DFT results

According to r²SCAN+rVV10, the reaction Zr(C2H5)* + 3 F* → Zr vacancy + ZrF3(C2H5)(g) at a top Zr atom (originally bonded to 6 F; already out on the surface, 6.4 Å from its lattice site) on fluorinated monoclinic ZrO2(-111) surface at a F coverage of 18.0 nm⁻² (1.33 nm² cell of a rebuilt version of the surface) (remark: not checked against measurements; includes a rearrangement of the surface; the surface has many rebuilt forms, and lower ones may exist; the surface is metastable, as it has a lower form) has an energy cost of releasing the etch product from the surface into the gas phase of 2.70 eV.